Simulation summary

amorphous In-Zn-O with In:Zn = 5:1, O atom (bonded to 3 In and 1 Zn; 3.58 Å from the defect) at an O vacancy (charge +2; the missing O was bonded to 3 In; nearest metals In at 1.9 Å, In at 2.1 Å, In at 3.0 Å, In at 3.6 Å and In at 3.7 Å) / LAK on r²SCAN geometries (remark: such values missed their lab check; a learned potential made the glass; includes a lasting rearrangement of the glass) / C_Q(¹⁷O) -2.71 MHz
cubic IrAl [Pm-3m, cubic], vacancy–O defect pair (V_Al–O_i) / PBEsol + defect scattering theory (remark: not checked against measurements; only metastable, as the same atoms are lower as a pair) / dilute-limit defect resistivity per at.% 40.1 μΩ cm per at.%
W diffusion along the coincidence interface of Mo(001) with TiN(001), 8:9 coincidence cell, rotation angle 45°, TiN strained by -0.7% and -0.7% / RPBE (remark: the same calculation in r2SCAN missed its lab check; an idealized interface) / segregation energy relative to the most stable site in bulk Mo (negative = favourable) 0.15 eV
Ge–H bond of GeH2(SiH3)–H, a SiGe cluster model, cleaved by acid hydrolysis with H3O⁺ in water, extra explicit H2O: 3, etchant: 1 mol/L, pathway: direct, no adduct / ωB97M-V/SMD//B3LYP-D4 (remark: this method missed its lab check; ωB97M-V's barriers for Ge and SiGe are far above those from measured etch rates) / largest free energy barrier at 25 °C measured from the reactants or any preceding minimum 147.9 kJ mol⁻¹ / log10 of the Eyring rate constant per bond (s⁻¹) at 25 °C and 1 M etchant -13.1 / log k_2 (Eyring, per bond, k_2 in M⁻¹ s⁻¹, 25 °C, infinite dilution) -13.1
MoF6 on a-HfO2 with 6.7 F per nm², not dissociated, surface concentration 0.84E14 cm-2 / r²SCAN+rVV10 (remark: not checked against measurements; one small patch, and a learned potential made the glass; the surface is metastable, as it has a lower form; a bond of the surface opens) / E_ad (negative values indicate attraction to the surface) -1.72 eV
porous OSG (SiCOH) with CH3/Si = 2/3 (Si27C18O45H54 cell), reaction Si-CH3 + CH3OH → Si-OCH3 + CH4 of one molecule with one Si-CH3 bond, at one 1.85 Å bond picked for a low product, with the attacked Si bonded to 3 O and 1 C, and the leaving C to 3 H and 1 Si at angles of 111°, 111° and 112° to the bond, in the product / r²SCAN+rVV10 (remark: the glass is a bond-switching model) / partial charge of the attacked silicon from Bader analysis 3.26 e / Bader charge of the molecule-derived O -1.41 e
Si(100)-(2×1), with one Cl on each dimer atom, etch step Cl(g) → Cl (on its neighbour Si), with none of the surface's bonds parted (the first reaction of Cl• near the Si-Si back bond of (*Si)2(*SiCl)SiCl; doped with As; As in place of a subsurface Si, two bonds from the site), 1.18 nm² cell / RPBE//r²SCAN+rVV10 (remark: r2SCAN+rVV10 missed its lab check on barriers; a lower path may exist; another bond may react more easily; semilocal DFT tends to lower or remove radicals' barriers; the etchant has already bound at the start; the saddle may be that of another motion) / activation energy from the initial state 0.01 eV
amorphous In-Zn-O with In:Zn = 2:1, Zn atom (bonded to 3 O and 1 H; to 4 O without the defect; 1.75 Å from the defect) at two interstitial H from a split H2 (charge 0; as one H on metal and a hydroxyl; the metals nearest to either H are Zn at 1.6 Å, Zn at 1.7 Å, In at 2.6 Å, Zn at 2.6 Å and In at 2.6 Å) / LAK on r²SCAN geometries (remark: such values missed their lab check; a learned potential made the glass; the sign means little, as η is near 1) / QCC C_Q for Zn-67 -15.4 MHz
monoclinic YAl3N4 [Cm, monoclinic], Pt-for-Al substitution (PtAl), ordered alloy, Wyckoff position 2a, coordinated by 4 N at an average distance of 1.95 Å, chemical potentials referenced to the elemental phases / HSE06 hybrid DFT (remark: a hybrid suits this metal reservoir poorly; not checked against measurements) / defect formation energy at mid-gap 5.93 eV / defect charge state q (E_F at midgap) -1 e / formation energy E_f of the defect with charge +3 for a Fermi level at the top of the valence band 3.42 eV / formation energy E_f of the defect with charge +2 for a Fermi level at the top of the valence band 3.91 eV / formation energy E_f of the defect with charge +1 for a Fermi level at the top of the valence band 4.91 eV / formation energy E_f of the defect with charge 0 for a Fermi level at the top of the valence band 5.97 eV
sphalerite-type GaN with Cr occupying 8.33% of the cation sublattice, zero external stress, random alloy modelled by one Ga44Cr4N48 SQS / r²SCAN+rVV10 (remark: not checked against measurements) / cell length a 4.493 Å
OH-terminated amorphous SiO2 (4.1 OH nm⁻²), band of the symmetric C-H stretch of CH2 bonded to two C (mixed with the symmetric C-H stretch of CH3 bonded to C; one mode per cell) at the reacting site before the step O-H* + O-Si(nPr)Cl2* → (O)2Si(nPr)Cl* + HCl (earlier: Si(nPr)Cl3 binds at O-H and loses Cl as HCl), cell covering 1.5 square nanometres / r²SCAN+rVV10 (remark: one small patch, and a learned potential made the glass) / average length of the stretching bonds 1.096 Å / Cartesian interatomic force constant along the bond 28.8 eV/Å² / participation of the named motion in the band 67 %
ZnEt2 adsorbed on fluorinated wurtzite ZnO(0001), with 5.6 bridging F per nm², coverage 0.92 per nm², intact / RPBE-D3//r²SCAN+rVV10 (remark: not checked against measurements; the slab has an unscreened polarization field; a bond of the surface opens) / E_ad (negative values indicate attraction to the surface) -1.30 eV
gaseous FeBr2(CO), name: dibromo(carbonyl)iron / G0W0@ωB97X-D3(BJ)//ωB97X-D3(BJ) (remark: not checked against measurements) / ionization energy of occupied level 19, counted from the highest, degenerate levels grouped 37.4 eV
reaction Sc(MeCp)3* → Sc(MeCp)2* + (MeCp)* on Al/Sc-terminated Al3Sc(111) precovered with 2.5 CH3CH(CH2)CH3 per nm², 2.03 nm² of surface per periodic cell / optB88-vdW//rev-vdW-DF2 (remark: the same calculation in rev-vdW-DF2 missed its lab check on clean surfaces' barriers; the barrier may be too high, as the path starts above the reactants' lowest state; only an estimate, as no saddle converged) / energy barrier for the surface reaction from the adsorbed initial state 1.35 eV
Ga7AlAs8 [F-43m], Bi on Ga's site, an ordered alloy, on the 4a site with 4 As neighbours at a mean 2.46 Å / r²SCAN with HSE06 band edges / q_min (lowest stable charge state) 0.00 e
TS1 for Hf-O bond breaking between Hf(OH)2F and OHf(OH)3 in a HfO2 cluster model, by aqueous H2O2 with its O-O bond kept, 3 further explicit waters, etchant at 1 mol/L, a path on which the metal first binds the new group; at this point: Hf-O forms / B3LYP-D4/C-PCM / Hf–O(leaving group) distance 2.127 Å / magnitude of the unstable-mode frequency 107 cm^-1 / Hf-O distance (forming bond) 3.061 Å / angle between the forming bond and the leaving-group bond 70 degrees